At the WC level, TaNbCN [P-6] shows a DOS within ~0.4 eV of E$_{F}$ of 0.373 states/eV per atom.